First-principles data

Task: estimate the PET-OMat-S (machine-learned potential) result for Ge2 Si1 Ta3 W3 (P-6, no. 174).
Answer: formation energy -0.20 eV per atom

Task: estimate the r²SCAN result for P1 Pd1 Pt1 Te3 (C2/m, no. 12).
Answer: formation energy -0.26 eV per atom

Q: What does optB88-vdW give for Au1 Ca3 Ge1 In3 Si1 (P-6, no. 174) (remark: doubtful: it includes the strain energy of another functional's geometry)?
A: The formation energy is -0.60 eV per atom.

Task: estimate the optPBE-vdW result for Cu2 Mg1 Se3 Si1 Te1 (Cm, no. 8) (remark: doubtful: it includes the strain energy of another functional's geometry).
Answer: formation energy -0.46 eV per atom

Task: estimate the PBEsol result for Cu1 Pt1 Zr4 (I422, no. 97).
Answer: formation energy -0.47 eV per atom

Q: What does PBEsol give for Nb2 P4 Si4 Ta1 W1 (I4mm, no. 107)?
A: The formation energy is -0.65 eV per atom.

Task: estimate the PET-OMat-S (machine-learned potential) result for Nb1 Rb3 S1 Se1 Te2 (Cm, no. 8).
Answer: formation energy -1.00 eV per atom

Q: What does BEEF-vdW give for N4 Sc4 Zr1 (I4/m, no. 87) (remark: doubtful: it includes the strain energy of another functional's geometry)?
A: The formation energy is -1.66 eV per atom.

Q: What does PBEsol give for Pb2 S1 Te1 (R3m, no. 160)?
A: The formation energy is -0.38 eV per atom.

Task: estimate the PET-OMat-S (machine-learned potential) result for Mg1 Sc5 Sn1 Zr1 (Amm2, no. 38).
Answer: formation energy -0.20 eV per atom

Task: estimate the HSE06 result for Bi1 Ge1 Sc4 Te2 (P2/m, no. 10).
Answer: formation energy -1.14 eV per atom

Q: What does LDA give for Al3 Pt1 Sn2 Sr3 (P-62m, no. 189) (remark: doubtful: it includes the strain energy of another functional's geometry)?
A: The formation energy is -0.60 eV per atom.

Task: estimate the HSE06 result for Pt3 Te2 (R32, no. 155) (remark: doubtful: it includes the strain energy of another functional's geometry).
Answer: formation energy -0.40 eV per atom

Task: estimate the SCAN result for B3 N6 Na1 Pb4 (Im-3m, no. 229) (remark: doubtful: it includes the strain energy of another functional's geometry).
Answer: formation energy -0.20 eV per atom

Task: estimate the PBEsol result for Cd2 Hg2 S1 Se7 Zn4 (Pm, no. 6).
Answer: formation energy -0.51 eV per atom

Q: What does r²SCAN+SOC give for Ag1 Au4 Ca2 In6 Y4 Zn1 (Imm2, no. 44)?
A: The formation energy is -0.76 eV per atom.

Q: What does r²SCAN+D3(BJ) give for AlGaTe2 (Cm)?
A: The formation energy is -0.44 eV per atom.

Q: What does PBEsol give for Ca5MgS6 (C2/m)?
A: The formation energy is -2.08 eV per atom.

Q: What does vdW-DF-C09 give for C1 N3 Ti3 V1 (R3m, no. 160) (remark: doubtful: it includes the strain energy of another functional's geometry)?
A: The formation energy is -1.82 eV per atom.

Q: What does PET-MAD-S 1.6 (machine-learned potential) give for ZrNbPd12Sb2 (I4/mmm)?
A: The formation energy is -0.50 eV per atom.

Task: estimate the WC result for Al8 Ge1 Ir2 (C2/m, no. 12) (remark: doubtful: it includes the strain energy of another functional's geometry).
Answer: formation energy -0.47 eV per atom

Q: What does r²SCAN give for BaV2O6 (barium metavanadate) (P21/c, no. 14)?
A: The formation energy is -2.85 eV per atom.
As measured, BaV2O6 (C222) has a formation enthalpy of -2282 kJ/mol (298 K).

Q: What does r²SCAN give for O8 Ti2 V1 W1 (Cmmm, no. 65) (remark: not the ground state)?
A: The formation energy is -2.87 eV per atom.

Task: estimate the PBEsol result for Au1 Sn2 (C2/c, no. 15).
Answer: formation energy -0.14 eV per atom
Measurements on Au1 Sn2 (ε, orthorhombic, Pbca) find a formation enthalpy of -0.147 eV/atom.